DFT results

Within AM05, Ca2 In1 Pd4 Sn1 (101̄0) (P3̄m1, no. 164) (7.9-Å-thick slab) (remark: doubtful: it includes the strain energy of another functional's geometry) is found to have a surface energy of 1.24 J/m2.

Cu2 Mg1 S2 Si1 Te2 (Pmn2₁, no. 31) was studied in MACE-MPA-0 (machine-learned potential), where its formation energy equals -0.47 eV/atom.

A neutral niobium monovacancy (site 3 of 3) in C1 Hf5 N7 Nb3 (Pm, no. 6) (32-atom supercell, referenced to the pure elements) was studied in r²SCAN, where its formation energy equals 0.29 eV.

A tellurium substitutional on bromine in a sheet of Br2 Nb1 S2 (1 in every 12 substituted) was studied in r2SCAN+D3(BJ)-ATM (remark: doubtful), where its electron affinity equals 5.01 eV.

Within WC, Cu1 Ta5 W4 (1 1 0) (P4/mmm, no. 123) (9.1-Å-thick slab) (remark: doubtful: it includes the strain energy of another functional's geometry) is found to have a surface energy of 3.06 J/m2.

Co1 Ga2 (Fddd, no. 70) was studied in HSE06 (remark: doubtful: it includes the strain energy of another functional's geometry), where its formation energy equals -0.07 eV/atom.

Within PET-MAD-S 1.6 (machine-learned potential), TiMoN (P4/nmm) is found to have a volume of 11.7 Å³/atom.

Within HSE06, the (100) surface of IrGe (Pnma) (8.3 Å film) (remark: doubtful: it includes the strain energy of another functional's geometry) is found to have a surface energy of 2.36 J/m2.